Calculated properties

1. amorphous SiO2 with 4.1 OH per nm², etch step (*O)3Si(OH) + HF(g) + MeOH(g) → (*O)3SiF + CH3OH(g) + H2O(g) (HF replacing OH, with MeOH as the proton's relay), at a site where one Si atom starts bonded to O at 1.59, O at 1.61, O at 1.64, O at 1.65 Å, 1.45 nm² cell: transition-state theory on r2SCAN+rVV10 (remark: this method missed its lab check on barriers; one patch of a glass that a learned potential made; one site of one small amorphous model; the products lie above the transition state; the surface is metastable, as it has a lower form) common logarithm of the elementary-step rate constant in s⁻¹ at 25 °C, referenced to the adsorbed state -3.1, common logarithm of the elementary-step rate constant in s⁻¹ at 250 °C, referenced to the adsorbed state 3.3, common logarithm of the elementary-step rate constant in s⁻¹ at 600 °C, referenced to the adsorbed state 6.7
2. SiF2/Mo(110): RPBE//rev-vdW-DF2 (remark: the same calculation in rev-vdW-DF2 missed its lab check) E_ad (negative = bound) -1.92 eV, ΔE_f (vs. HF(g), SiH4(g), H2(g)) -2.81 eV
3. HfO2 with an amorphous structure, reaction Hf-O + NH3 → Hf-NH2 + H-O of one molecule with one Hf-O bond, one site picked for a low TS, d(Hf–O) = 3.55 Å, CN(attacked Hf) = 6 O, CN(leaving O) = 3 Hf, ∠Hf–O–Hf = 85°, 95°, 126° to the bond: r2SCAN+rVV10 (remark: a learned potential made the glass; other bonds change too; the attacked bond doesn't fully break; counted from a lower form of the glass) zero-point energy (ZPE) contribution to the transition state energy, referenced to the isolated molecule and the empty glass 0.00 eV, zero-point energy correction to the reaction energy (relative to the free gas and the empty glass) 0.12 eV
4. dissociative ionization of gas-phase WOBr4 by electron impact to give WBr4⁺ + O + 2e⁻: r2SCAN-D4//ωB97X-D3(BJ) (remark: not checked against measurements) E_th (thermochemical, 0 K) 13.83 eV
5. wurtzite AlN, substitutional Ru on the Al site: HSE06 nearest-neighbour distance d_NN of Ru (neighbour: N), charge -1 2.10 Å, ruthenium displacement from the lattice site in the -1 charge state 0.23 Å, nearest-neighbour distance d_NN of Ru (neighbour: N), charge -2 2.16 Å, ruthenium displacement from the lattice site in the -2 charge state 0.24 Å, nearest-neighbour distance d_NN of Ru (neighbour: N), charge -3 2.05 Å, ruthenium displacement from the lattice site in the -3 charge state 0.54 Å
6. Ti5Ge3 (space group P6_3/mcm), after r2SCAN structural relaxation: r2SCAN + SOC + Boltzmann transport with a constant relaxation time (remark: the same calculation in r2SCAN missed its lab check on Hall coefficients for a constant mean free path; a component's sign depends on the scattering that is assumed) ordinary low-field Hall coefficient R_H for B ∥ a at 295 K (negative for electrons) 0.746 ×10⁻¹⁰ m³/C, low-field ordinary Hall coeff. (295 K, B ∥ c, n-type negative) 10.1 ×10⁻¹⁰ m³/C, direction-averaged initial slope dρ_H/dB of the ordinary Hall resistivity at 295 K (negative if electron-like) 3.87 ×10⁻¹⁰ m³/C
7. amorphous multicomponent oxide with In, Ga and Zn cations in a mole ratio of 2:1:1, In atom (bonded to 6 O; to 5 O without the defect; 3.79 Å from the defect) at an O vacancy (charge +2; the missing O was bonded to 2 In and 1 Ga; nearest metals In at 2.3 Å, Ga at 2.4 Å, In at 2.4 Å, In at 2.7 Å and Ga at 3.5 Å): HSE06 on r2SCAN geometries (remark: such values missed their lab check, which had only other elements; a learned potential made the glass; includes a lasting rearrangement of the glass) indium-115 quadrupolar coupling C_Q 190 MHz
8. amorphous multicomponent oxide with In, Ga and Zn cations in a mole ratio of 1:3:6, O vacancy (charge +1; the missing O was bonded to 1 Ga and 3 Zn; nearest metals Zn at 1.7 Å, Zn at 1.7 Å, Zn at 2.5 Å, Ga at 2.8 Å and Zn at 3.1 Å): LAK on r2SCAN geometries (remark: not checked against measurements; a learned potential made the glass; this form is never the stable one in HSE06) rms width of the whole ESR spectrum from In, Ga and H hyperfine coupling 4.1 mT, rms width of the whole ESR spectrum from In, Ga and H hyperfine coupling with the dominant nucleus omitted 3.6 mT, spin-density participation ratio normalised to a cell of about 150 atoms 0.052
9. Hf4CuSi4 (space group C2/m), r²SCAN geometry, b < c < a setting: HSE06 + Boltzmann transport with a constant mean free path (remark: not checked against measurements) orbital contribution to the transverse MR ratio (3-axis avg., B·λ = 100 T·nm) 1.4 %, orbital contribution to the transverse MR ratio (3-axis avg., B·λ = 1000 T·nm) 43 %, orbital LMR at B × MFP = 100 T nm (mean of three axes) 0.88 %, orbital LMR at B × MFP = 1000 T nm (mean of three axes) 24 %
10. gas-phase ion-pair formation e⁻ + Hf(OMe)3(SMe) → Hf(OMe)3⁺ + SMe⁻ + e⁻: ωB97M-V//ωB97X-D3(BJ) (remark: not checked against measurements) E_th (thermochemical, 0 K) 8.03 eV
11. aqueous cleavage of the Hf-O bond of Hf(OH)3-OZr(OH)3 (a cluster model of doped or mixed HfO2) by OH⁻, 3 additional explicit water molecules, 1 M etchant, hydrolysis: PBE0-D3(BJ)/SMD//B3LYP-D4 (remark: this method missed its lab check; the metal has fewer neighbors than in many solids, so may react far more easily than its film; the metal may hold too few waters; ωB97M-V's barriers on metals are below measured ones; forms with a further bridge, which can be much lower, were left out) Gibbs free energy of activation ΔG‡ at 25 °C for the greatest climb from the reactants or any previously reached minimum 44.6 kJ/mol, lg(k/s⁻¹) per bond from Eyring theory at 25 °C and c(etchant) = 1 mol/L 5.0
12. a free-standing (110) film of 4 cation layers cut from α-PbO2-type (Pbcn) SnO2, indexed on a 4.7 × 5.7 × 5.2 Å cell, bare: r2SCAN+rVV10 (remark: the same calculation in HSE06 missed its lab check; the k-mesh can miss a band edge) ionization energy from the bulk VBM averaged over both surfaces 7.92 eV
13. Li and Nb co-doped wurtzite GaN (16.7% and 16.7% of cation sites, respectively), no applied stress, one SQS realization with cell contents Ga32Li8Nb8N48: LDA (remark: not checked against measurements) a-axis lattice parameter 3.229 Å, c 5.074 Å
14. MgF2(110), reaction Mg* + 2 F* + HCl(g) → Mg vacancy + MgFCl(g) + HF(g) at a top Mg atom (originally bonded to 5 F), A = 1.58 nm² per surface cell: rev-vdW-DF2//r2SCAN+rVV10 (remark: r2SCAN+rVV10 missed its lab check on which materials etch) energy of the overall reaction per atom removed 5.28 eV
15. anatase-phase TiO2 in which 1 Sc and 1 Ta replace Ti atoms in a cell of 8 formula units, space group P-42m, lowest-energy configuration sampled, fully relaxed at zero pressure: r2SCAN+rVV10 (remark: not checked against measurements) effective coordination number (ECoN) of Sc 5.8, maximum displacement of scandium atoms from their ideal sites 0.00 Å, average Ta bond length 1.963 Å, shortest nearest-neighbour bond length at Ta sites 1.929 Å, effective coordination number (ECoN) of Ta 5.8, maximum displacement of tantalum atoms from their ideal sites 0.00 Å
16. decomposition of an adsorbed C6 chain to adsorbed CCCCC and a carbon adatom on silicon-terminated TaSi2(10-12), chain-C6: a chain of bare carbon atoms: r2SCAN+rVV10//rev-vdW-DF2 (remark: the same calculation in rev-vdW-DF2 missed its lab check; the surface itself rearranges) energy barrier for the surface reaction from the adsorbed initial state 1.98 eV